Computed values

r2SCAN run on stack of SiO2 on 4H-SiC(1-100), interface 1 (remark: one small model of the interface; the same calculation in HSE06 missed its lab check) finished: valence band offset (VBM of 4H-SiC less that of amorphous SiO2) = 1.72 eV, conduction band offset (CBM of amorphous SiO2 less that of 4H-SiC) = 2.04 eV
r2SCAN run on a stack of HfO2/SiO2 on Si(001) (model 2), interface 3, the second interface of SiO2 with HfO2 (remark: one small model of the interface; the same calculation in HSE06 missed its lab check) finished: valence band maximum of amorphous SiO2 relative to that of amorphous HfO2 = -0.74 eV, conduction band minimum of amorphous HfO2 relative to the conduction band minimum of amorphous SiO2 = -1.18 eV
HSE06 run on a stack of Al2O3 on In0.5Ga0.5As(110), interface 2, the lower (110) face of In0.5Ga0.5As against Al2O3 (remark: one small model of the interface; the alloy is an ordered stand-in; this method missed its lab check) finished: valence-band offset between In0.5Ga0.5As and amorphous Al2O3, positive when the In0.5Ga0.5As VBM is higher = 3.27 eV, CBO, CBM of a-Al2O3 minus CBM of In0.5Ga0.5As = 1.65 eV
r2SCAN+rVV10 run on single BN sheet placed on a single polar sheet of CuInP2Se6, √7×√7 on 1×1 cells, rotated by 19°, the polar layer strained to fit, the polar layer's dipole away from BN, which lies on its side without the Cu (remark: not checked against measurements) finished: valence-band offset ΔEv (BN minus polar layer) = -0.041 eV, BN VBM with respect to the vacuum level below the polar layer = -5.834 eV
TASK run on Si3N4 on Si(111), interface 1 (remark: one small model of the interface; the same calculation in HSE06 missed its lab check) finished: height of the Si valence band maximum above that of amorphous Si3N4 = 1.39 eV, conduction band edge offset between Si and amorphous Si3N4 (positive when the Si edge is lower) = 2.12 eV
HISS run on amorphous HfO2/InGa3Zn2O8 bilayer with both layers amorphous, interface 1 (remark: one small model of the interface; the same calculation in HSE06 missed its lab check) finished: valence band maximum of amorphous InGa3Zn2O8 relative to that of amorphous HfO2 = -0.59 eV, conduction band minimum of amorphous HfO2 relative to the conduction band minimum of amorphous InGa3Zn2O8 = 3.14 eV
HISS run on stack of SiO2 on Si0.75Ge0.25(110) strained to Si, interface 2 (remark: one small model of the interface; the same calculation in HSE06 missed its lab check) finished: valence-band offset between Si0.75Ge0.25 and amorphous SiO2, positive when the Si0.75Ge0.25 VBM is higher = 4.39 eV, CBO, CBM of a-SiO2 minus CBM of Si0.75Ge0.25 = 3.00 eV
r2SCAN run on stack of HfO2 on GaAs(110), interface 1, the upper (110) face of GaAs against HfO2 (remark: one small model of the interface; the same calculation in HSE06 missed its lab check) finished: valence-band offset between GaAs and amorphous HfO2, positive when the GaAs VBM is higher = 2.95 eV, CBO, CBM of a-HfO2 minus CBM of GaAs = 0.64 eV
rev-vdW-DF2 run on monolayer SnSe2 on a polar monolayer of α-In2Se3-type Ga2Se3, 1×1 on 1×1 cells, the polar layer strained to fit, the polar layer's dipole away from SnSe2, which lies on its sixfold side (remark: not checked against measurements) finished: valence-band offset ΔEv (SnSe2 minus polar layer) = 0.163 eV, SnSe2 VBM with respect to the vacuum level below the polar layer = -5.052 eV, CB offset of SnSe2 measured from the polar layer's CB edge = -0.023 eV, E_CBM(SnSe2) − E_vac(below the polar layer) = -4.338 eV
optB86b-vdW run on single WS2 sheet placed on a single polar sheet of CuInP2Se6, 2×2 on 1×1 cells, the polar layer strained to fit, the polar layer's dipole towards WS2, which lies on its side with the Cu (remark: not checked against measurements) finished: valence-band offset ΔEv (WS2 minus polar layer) = -0.425 eV, WS2 VBM with respect to the vacuum level below the polar layer = -6.170 eV, CB offset of WS2 measured from the polar layer's CB edge = 0.396 eV, E_CBM(WS2) − E_vac(below the polar layer) = -4.274 eV
r2SCAN run on stack of SiO2 on Si(001) under 1.5% biaxial tension, interface 2 (remark: one small model of the interface; the same calculation in HSE06 missed its lab check) finished: height of the Si valence band maximum above that of amorphous SiO2 = 3.68 eV, conduction band edge offset between Si and amorphous SiO2 (positive when the Si edge is lower) = 2.18 eV
HISS run on stack of amorphous Al2O3 on monolayer WSe2, interface 1 (remark: one small model of the interface; the same calculation in HSE06 missed its lab check) finished: valence band offset (VBM of monolayer WSe2 less that of amorphous Al2O3) = 3.01 eV, conduction band offset (CBM of amorphous Al2O3 less that of monolayer WSe2) = 1.68 eV